Calculated properties

Within r2SCAN on r2SCAN+rVV10 geometries, a surface Hf atom (bonded to 6 O, and to Cl of the adsorbate; 1.7 Å below the adsorbate-free surface's top heavy atom) beside the adsorbed product of the step O-H* + O-HfCl3* → (O)2HfCl2* + HCl (earlier: HfCl4 binds at O-H and loses Cl as HCl) on hydroxylated (-111) face of monoclinic-phase HfO2 bearing 2.3 terminal and 2.3 bridging OH groups per square nanometer (areal coverage of 0.76 per square nanometer) (remark: the product may have lower forms) is found to have a ground-state q_Bader(Hf) of 2.64 e and a Bader charge on Hf in the core-hole state, including the charge of the hole of 2.76 e.